Calculated properties

Compound & System & Method & Remark & Dissociation energy at 0 K [eV] \\
\hline
gas-phase dissociation AlCl3(NHMe2)⁺ (in loosely held pieces) → AlCl3 + HNMe2⁺ & - & ωB97M-V//ωB97X-D3(BJ) & not checked against measurements & 0.41 \\
gas-phase dissociation AlPhCl2⁺ → AlCl2⁺ + Ph & - & ωB97M-V//ωB97X-D3(BJ) & not checked against measurements & 2.72 \\
gas-phase dissociation SnMe3(SiMe3)⁻ → SnMe2(SiMe3)⁻ + CH3 & - & ωB97M-V//ωB97X-D3(BJ) & not checked against measurements; the ion is at best metastable & 0.64 \\
dissociation of gaseous InH$_{2}$(NiPr$_{2}$)⁺ into InH(NiPr$_{2}$) and H⁺ & - & ωB97M-V//ωB97X-D3(BJ) & not checked against measurements & 9.54 \\
gas-phase dissociation InMeBr2⁻ → InBr2⁻ + CH3 & - & ωB97M-V//ωB97X-D3(BJ) & not checked against measurements & 0.99 \\
gas-phase dissociation MoCp(allyl)⁺ → Mo(allyl)⁺ + Cp & - & ωB97M-V//ωB97X-D3(BJ) & not checked against measurements; a ground state's spin is unsure & 4.25 \\
the gas-phase dissociation CHF2CF2CH2F⁻ (in loosely held pieces) → CHF2CFCH2F⁻ (as loosely held pieces) + F & parent molecule: 1,1,2,2,3-pentafluoropropane & ωB97M-V//ωB97X-D3(BJ) & not checked against measurements; the ion is at best metastable & 2.36 \\
gas-phase dissociation Mo(tBu)Cl5⁺ (rearranged) → MoCl5 + tBu⁺ & - & ωB97M-V//ωB97X-D3(BJ) & not checked against measurements & 0.57 \\
the gas-phase dissociation SnClBr3⁻ → SnClBr2⁻ + Br & - & ωB97M-V//ωB97X-D3(BJ) & not checked against measurements & 1.43 \\
H loss from BH(CO)⁺ to give B(CO)⁺ in the gas phase & - & ωB97M-V//ωB97X-D3(BJ) & not checked against measurements & 3.71 \\
breakup of the free negative ion CoCl$_{2}$⁻ into CoCl⁻ and Cl fragments & - & ωB97M-V//ωB97X-D3(BJ) & not checked against measurements & 5.33 \\
dissociation of gaseous SiF$_{3}$(SH)⁺ into SiF$_{2}$(SH) and F⁺ & - & ωB97M-V//ωB97X-D3(BJ) & not checked against measurements & 13.66 \\
gas-phase dissociation SiMe2(NMe2)⁺ → SiMe2 + NMe2⁺ & - & ωB97M-V//ωB97X-D3(BJ) & not checked against measurements; a ground state's spin is unsure; the ion is taken intact, though it has a lower isomer & 6.28 \\
gas-phase dissociation Sr(C5Me5)⁻ → Sr + C5Me5⁻ & - & ωB97M-V//ωB97X-D3(BJ) & not checked against measurements & 2.03 \\
gas-phase dissociation AlMe2(nPr)⁻ → AlMe(nPr)⁻ + CH3 & - & ωB97M-V//ωB97X-D3(BJ) & not checked against measurements; the ion is at best metastable & 2.50 \\
the gas-phase dissociation ZnMe(dmae)⁺ (rearranged) → Zn(dmae)⁺ + CH3 & dmae: 2-dimethylaminoethoxo & ωB97M-V//ωB97X-D3(BJ) & not checked against measurements & 2.11 \\